Crystal; System; Theory; Remark; Core-level Mo 3d5/2 binding energy (from the Fermi level, calibrated to one measured line) [eV]; Core-level Mo 3d5/2 binding-energy shift (relative to the substrate's own line) [eV]
pristine Mo(110); "surface Mo atom (bonded to H and 10 Mo; level with the adsorbate-free surface's top heavy atom; one of 4 alike) beside reacted SiH2I2 (split into Si (on Mo), 2 × H (on Mo) and 2 × I (on Mo)), areal coverage of 0.89 per square nanometer"; PBEsol ΔSCF on r²SCAN+rVV10 geometries; "its lab check passed, but had no case like this; other products may be lower"; 227.72; -0.17